compound	system	method	remark	ordinary weak-field Hall coefficient at 295 K (negative if electron-like) (field along a) [×10⁻¹⁰ m³/C]	ordinary weak-field Hall coefficient at 295 K (negative if electron-like) (field along b) [×10⁻¹⁰ m³/C]	ordinary weak-field Hall coefficient at 295 K (negative if electron-like) (field along c) [×10⁻¹⁰ m³/C]	ordinary weak-field Hall coefficient at 295 K (negative if electron-like) (averaged over directions) [×10⁻¹⁰ m³/C]
orthorhombic dimolybdenum carbide	relaxed using the r2SCAN functional, a the shortest axis and b the longest	HSE06 + Boltzmann transport with a constant relaxation time	the same calculation in r2SCAN missed its lab check on Hall coefficients for a constant mean free path	-3.62	0.193	-2.28	-1.90